Simulation summary

At the rigid-ion Morse (force field) level, Ba2SrTi3O9 [Cmmm] (+2.4% uniaxial strain along [100]) shows a mean atomic volume of 13 Å3/atom.

According to r2SCAN, ordered Hf₀.₂₅Ti₀.₇₅O₂ [P2, monoclinic] (+1% biaxial strain in the (001) plane) has a hole effective mass (harmonic mean over directions) of 1.966 m0, a strain energy of 2.163 meV atom⁻¹ and a mean in-plane stress σ∥ (positive = tensile) of 3.491 GPa.

According to LDA, Chevrel-phase Mo₆AgS₈ has a mean atomic volume of 17 Å3/atom.

At the PET-OMAD-S (machine-learned potential) level, Mg₄PI₅ [P6̄2m, hexagonal] shows a formation energy of -0.9 eV per atom.